At the HSE06 level, lutetium oxide (Lu$_2$O$_3$) in R$\bar{3}$c, no. 167 shows an electronic permittivity of 3.73, a refractive index of 1.93, a birefringence of 0.048, a reflectance below the gap of 0.101 and an electronic polarisability of 7.73 Å³ per formula unit. In experiments on Lu2O3 (Ia-3), the electronic permittivity is 4 and the refractive index is 1.93 (ceramic, at 532 nm).

At the HSE06 level, strontium magnesium rhodium oxide (Sr$_2$MgRhO$_6$) in I4/m, no. 87 shows an electronic permittivity of 6.69, a refractive index of 2.59, a birefringence of 0.048, a reflectance below the gap of 0.196 and an electronic polarisability of 19.0 Å³ per formula unit.